process e⁻ + GeH2(OH2) → GeH(OH2)⁻ + H (DEA, gas phase, product anion as loosely associated fragments) | ωB97M-V//ωB97X-D3(BJ) (remark: not checked against measurements) | Eth (thermochemical, 0 K) 1.95 eV
gas-phase dissociative electron attachment e⁻ + Mo(MeCp)(CO)(NO) → Mo(MeCp)(NO)⁻ + CO | r2SCAN-D4//ωB97X-D3(BJ) (remark: not checked against measurements; the double hybrid and the other functionals disagree) | Eth (thermochemical, 0 K) 1.08 eV
the gas-phase dissociative ionization e⁻ + LiF → Li + F⁺ + 2 e⁻ | ωB97M-V//ωB97X-D3(BJ) (remark: not checked against measurements) | Eth (thermochemical, 0 K) 23.31 eV
the gas-phase dissociative electron attachment e⁻ + YEtCl2 → YEtCl⁻ + Cl | B2GP-PLYP-D3(BJ)//ωB97X-D3(BJ) (remark: not checked against measurements) | Eth (thermochemical, 0 K) 4.31 eV